* tetragonal Na2U2SiO8F2 (space group I4_1/amd): r2SCAN mean atoms-in-molecules (AIM) basin volume for Na 9.5 Å^3, mean atoms-in-molecules (AIM) basin volume for U 14.1 Å^3, mean atoms-in-molecules (AIM) basin volume for Si 2.8 Å^3, mean atoms-in-molecules (AIM) basin volume for O 17.4 Å^3, mean atoms-in-molecules (AIM) basin volume for F 16.9 Å^3
* anti-Ruddlesden-Popper Ba4Sb2O: r2SCAN+rVV10 mean atoms-in-molecules (AIM) basin volume for Ba 29.3 Å^3, mean atoms-in-molecules (AIM) basin volume for Sb 58.5 Å^3, mean atoms-in-molecules (AIM) basin volume for O 17.1 Å^3
* orthorhombic SrInSnBi (space group Pmmm): r2SCAN+rVV10 mean atoms-in-molecules (AIM) basin volume for Sr 19.3 Å^3, mean atoms-in-molecules (AIM) basin volume for In 29.0 Å^3, mean atoms-in-molecules (AIM) basin volume for Sn 32.7 Å^3, mean atoms-in-molecules (AIM) basin volume for Bi 36.2 Å^3
* monoclinic CdTa(BF4)F6 (space group P2_1/c): r2SCAN mean atoms-in-molecules (AIM) basin volume for Cd 13.2 Å^3, mean atoms-in-molecules (AIM) basin volume for Ta 8.7 Å^3, mean atoms-in-molecules (AIM) basin volume for B 1.0 Å^3, mean atoms-in-molecules (AIM) basin volume for F 14.3 Å^3